We ran r²SCAN+rVV10 on the reaction C=C + HBr → C(Br)-CH of one molecule with one C=C bond in hydrogenated amorphous carbon (a-C:H) with 36% H (modelled as C96H54) (at one 1.35 Å bond picked for a low transition state, with the attacked C bonded to 1 H and 2 C, and the double bond's other C to 1 H and 2 C at angles of 118° and 125° to the bond, with the molecule beside it, before it reacts) (remark: the glass is a bond-switching model; the molecule is no longer intact at the start) and found that its Bader charge of the attacked C is -0.10 e, its Bader charge of the double bond's other C is -0.01 e, its Bader charge of the molecule's Br is -0.79 e and its Bader charge of the transferred H is 0.07 e.